Calculated properties

At the r2SCAN meta-GGA level, Cu2BaGeS4 (I-42m, no. 121) shows a quadrupole coupling size (Cu) of 26.7 MHz, a highest NQR line (Cu) of 13.4 MHz, a field gradient Vzz (Ge) of -1.06 ×10²¹ V/m², a field gradient's asymmetry (Ge) of 0.00, a quadrupole coupling size (Ge) of 5.04 MHz and a highest NQR line (Ge) of 0.841 MHz. At the r2SCAN+U level, BaCoSe2O6 (Pnma, no. 62) shows a quadrupole coupling size (Co) of 96.7 MHz and a highest NQR line (Co) of 20.3 MHz. At the r2SCAN meta-GGA level, Ni6GaSb (P4/mmm) shows a quadrupole coupling size (Sb) of 42.9 MHz and a highest NQR line (Sb) of 12.9 MHz. According to r2SCAN+rVV10, Bi5HfLa3 (P6_3/mcm, no. 193) has a quadrupole coupling size (Hf) of 1296 MHz and a highest NQR line (Hf) of 278 MHz. At the r2SCAN meta-GGA level, Sr6YGaB6O18 (R-3, no. 148) shows a quadrupole coupling size (B) of 2.62 MHz and a highest NQR line (B) of 1.32 MHz. At the r2SCAN meta-GGA level, La2MgAg3In4 (P-4m2) shows a quadrupole coupling size (Mg) of 3.36 MHz and a highest NQR line (Mg) of 1.01 MHz. At the r2SCAN+U level, MnSrO3 (C2/c, no. 15) shows a quadrupole coupling size (Mn) of 20.7 MHz and a highest NQR line (Mn) of 5.65 MHz. At the r2SCAN meta-GGA level, Rb2EuC2O6 (R-3m, no. 166) shows a quadrupole coupling size (Eu) of 10.5 MHz, a highest NQR line (Eu) of 3.16 MHz, a field gradient Vzz (C) of 2.94 ×10²¹ V/m², a field gradient's asymmetry (C) of 0.00, a field gradient Vzz (O) of 12.2 ×10²¹ V/m² and a field gradient's asymmetry (O) of 0.98. At the r2SCAN meta-GGA level, Ni9Zr2Sb (P4/mmm, no. 123) shows a quadrupole coupling size (Sb) of 47.5 MHz and a highest NQR line (Sb) of 14.2 MHz. According to r2SCAN+U, SrLaFeRuO6 (Pc) has a quadrupole coupling size (La) of 51.6 MHz, a highest NQR line (La) of 10.7 MHz, a field gradient Vzz (Fe) of 2.69 ×10²¹ V/m², a field gradient's asymmetry (Fe) of 0.14, a field gradient Vzz (Ru) of 12.3 ×10²¹ V/m² and a field gradient's asymmetry (Ru) of 0.17. According to r2SCAN+U, NpGaRb2Br6 (P2_1/c, no. 14) has a quadrupole coupling size (Ga) of 2.53 MHz and a highest NQR line (Ga) of 1.41 MHz. According to r2SCAN meta-GGA, NbCoGa5 (P4/mmm) has a quadrupole coupling size (Co) of 12.8 MHz and a highest NQR line (Co) of 2.75 MHz. At the r2SCAN meta-GGA level, GeV4Te4S4 (F-43m, no. 216) shows a quadrupole coupling size (S) of 5.80 MHz and a highest NQR line (S) of 2.91 MHz. At the r2SCAN+rVV10 level, BaH4P2O4 (Ccce, no. 68) shows a quadrupole coupling size (H) of 0.115 MHz, a highest NQR line (H) of 0.087 MHz, a field gradient Vzz (P) of -0.65 ×10²¹ V/m², a field gradient's asymmetry (P) of 0.20, a field gradient Vzz (O) of 7.76 ×10²¹ V/m² and a field gradient's asymmetry (O) of 0.07. According to r2SCAN meta-GGA, CoZr4Si (P4/mcc, no. 124) has a quadrupole coupling size (Co) of 35.5 MHz, a highest NQR line (Co) of 7.61 MHz, a field gradient Vzz (Si) of 4.77 ×10²¹ V/m² and a field gradient's asymmetry (Si) of 0.00. At the r2SCAN meta-GGA level, Zn2RhMgSr (P4/mmm, no. 123) shows a quadrupole coupling size (Zn) of 35.1 MHz and a highest NQR line (Zn) of 10.5 MHz.